DFT results

Crystal & Space group & Theory & Energy relative to the F222 structure [meV/atom] \\
\hline
SnPb & Pm3̄m & PET-OMat-S (machine-learned potential) & -8.940 \\
SnGe & P63mc & GGA-PBE & -124.7 \\